Task: estimate the PBEsol on r2SCAN+rVV10 geometries result for W in place of Hf at the 180° domain wall on (010) in polar orthorhombic (Pca21) HfO2 (with the tetragonal pattern reversed and the polar layers in register, which is locally Pbca, charge +2, defect at (0, 0, 0) of the non-polar parent's cell, one defect per 53 Å² of wall, wall moving with oxygen crossing the cation plane) (remark: not checked against measurements; uncorrected for its images' field, which can attract the wall).
Answer: energy barrier for the domain wall to step through the defect in the easier direction 0.976 eV, energy barrier for the DW to step through the point defect, hard direction of motion 0.988 eV, overall energy barrier for the domain wall to pass the defect, easier direction 1.101 eV and E$_{a}$ for domain-wall motion past the defect (overall, hard direction) 1.101 eV

Task: estimate the HSE06 ΔSCF on r2SCAN geometries result for an In atom (with a share of the trapped electrons; neighbours O at 2.14, 2.18, 2.32, 2.33 and 2.36 Å; nearest metal Ga at 2.64 Å; 5.54 Å from the defect) at an O vacancy holding one H (charge -1; as H on metal; the missing O was bonded to 2 In and 1 Ga; nearest metals In at 1.8 Å, In at 2.2 Å, Ga at 2.9 Å, Ga at 3.2 Å and Ga at 3.2 Å) in amorphous In-Ga oxide (In:Ga = 2:1) (remark: not checked against measurements; a learned potential made the glass; it may ionize in a larger cell; metals trap two of the electrons, and in HSE06 such forms are almost never as stable as charge +1; without the cell's charged background, about 0.2 eV higher per unit of positive charge).
Answer: In 3d chemical shift in binding energy, referenced to the average of all In sites in the defect-free film -0.71 eV

Q: What does r2SCAN give for polar orthorhombic (Pca21) Hf$_{0.5}$Zr$_{0.5}$O$_{2}$ with La on 6.25% of the cation sites and compensating vacancies on 1.56% of the O sites (one Hf$_{15}$Zr$_{15}$La$_{2}$O$_{63}$ quasi-random supercell as a single-domain (111) film, equibiaxial strain of +3%, Voigt axes set with 1 on the long axis and 3 on the polarization vector counted from the fluorite structure) (remark: not checked against measurements; the polar phase is strongly distorted)?
A: The 33 component of the piezoelectric stress tensor e is -1.89 C/m2, the 31 component of the piezoelectric stress tensor e is -2.99 C/m2, the 32 component of the piezoelectric stress tensor e is -2.16 C/m2, the 15 component of the piezoelectric stress tensor e is -0.29 C/m2 and the 24 component of the piezoelectric stress tensor e is 0.67 C/m2.

Task: estimate the transition-state theory on optB88-vdW//r2SCAN+rVV10 result for the reaction [C5H7O2]* + Zr(NMe2)4 → NMe2* + [C5H7O2]Zr(NMe2)3* (Zr(NMe2)4 = tetrakis(dimethylamido)zirconium) at a full inhibitor layer of acetylacetone (enol) (bound by Hacac → C5H7O2* + ½ H2; 2.7 per nm²) on clean tungsten (110) surface (surface cell area 1.48 nm², p = 10 Pa) (remark: not checked against measurements; a higher saddle may lie on the way; with estimated vibrations).
Answer: log k (base 10, k in s⁻¹) for the surface reaction from the adsorbed state at 250 °C -19.5

Q: What does PBE0-D3(BJ)/SMD//B3LYP-D4 give for the aqueous reaction HF + [Ga(OH)3(NH2)]⁻ → NH3 + [GaF(OH)3]⁻ (undissociated molecules at 1 mol/L in pure water, no explicit solvent) (remark: checked against only a few measurements; the continuum hydrates HF too weakly; continuum solvation is poor at so high a charge)?
A: The Δ$_{r}$G(25 °C) is -100.5 kJ/mol.

Q: What does r2SCAN+rVV10 give for a Ta atom (in Cl4Ta; bonded to 4 Cl, and to 2 O of the surface) of the adsorbed product of the step O-H* + TaCl5 → O-TaCl4* + HCl on (001)-oriented monoclinic HfO$_{2}$ after surface hydroxylation (7.6 × 10¹⁴ OH/cm² in bridging sites) (adsorption density 0.95 nm⁻²) (remark: the product may have lower forms)?
A: The shortest Ta-Cl bond distance is 2.30 Å, the d$_{max}$(Ta–Cl) is 2.47 Å, the shortest Ta(adsorbate)–O(surface) bond length is 1.90 Å, the Ta-O bond length to surface (max) is 2.02 Å and the vertical position with respect to the top non-H surface atom prior to adsorption is 1.5 Å.

Task: estimate the HSE06 (partly with r2SCAN force constants) + T-matrix and Boltzmann transport result for a P$_{Al}$ center in AlAs (neutral, defect concentration 1 × 10²⁰ cm⁻³) (remark: the same calculation in r2SCAN missed its lab check; from a small supercell, whose images affect the defect strongly; the force constants are rough).
Answer: relative reduction in κ$_{ph}$ (300 K) 75 % and increase in thermal resistivity at 300 K 30 m K/kW

Q: What does r2SCAN+rVV10 give for layered hexagonal AlN alloyed with Y (8.33% of the cation sublattice), flat layers imposed (fully relaxed, single Al$_{44}$Y$_{4}$N$_{48}$ SQS)?
A: The mean atomic charge of Al from Bader analysis is 2.52 e, the mean atomic charge of Y from Bader analysis is 1.96 e and the mean atomic charge of N from Bader analysis is -2.47 e.

Task: estimate the CCSD(T)-corrected RPA+rSE//r2SCAN+rVV10 result for EtSH adsorbed on β-Si3N4(0001) with 6.0 NH2 and 6.0 NH per nm² (adsorbed without dissociation, 0.67/nm²) (remark: not checked against measurements).
Answer: adsorption energy, negative when adsorption is favourable -0.37 eV

Q: What does DD-r2SCAN give for the (Si$_{Al}$ + V$_{O}$) complex in θ-Al$_{2}$O$_{3}$ (most favourable atomic arrangement for each defect charge) (remark: not checked against measurements)?
A: The min eig(P$_{ij}$), elastic dipole tensor, q = -1, E$_{F}$ − E$_{VBM}$ = 0 (positive for expansion) is -10.7 eV, the middle eigenvalue of the elastic dipole tensor, charge state -1, E$_{F}$ at the valence band maximum (positive for lattice expansion) is 0.1 eV and the P$_{1}$ in the -1 charge state for E$_{F}$ = E$_{v}$ (elastic dipole principal values ordered P$_{1}$ ≥ P$_{2}$ ≥ P$_{3}$, positive for dilatation of the crystal) is 9.4 eV.

Q: What does HSE06 give for interstitial Cl in amorphous In-Ga-Zn oxide (In:Ga:Zn = 2:1:2) (at a site where it rests at charge -1 as a chloride ion, with Cl bonded to Zn at 2.57 Å, In at 2.58 Å, Fermi level at the conduction band minimum, against ½Cl2) (remark: a learned potential made the glass; not checked against measurements; one site in one model)?
A: The energy of formation for charge state -1 is -1.27 eV.

Task: estimate the HSE06 result for a Ga dangling bond with two As and one O back-bond near the Al$_{2}$O$_{3}$/Ga-terminated GaAs(001) interface (0.5 Å into the GaAs from interface 2, the lower cation-terminated (001) face of GaAs against Al2O3, total charge 0, reaction: Ga• + HF → Ga-F + H) (remark: one path at one site in one model; the released atom ends up bonded, not free; not checked against measurements).
Answer: energy change from the isolated neutral dangling bond and gaseous HF to the initial state 0.26 eV, E$_{TS}$ − E(DB⁰) − E(HF, gas) 0.35 eV, FS energy referenced to the separated reactants, neutral dangling bond and gas-phase HF -1.05 eV and reaction energy for infinitely separated reactants and products 0.51 eV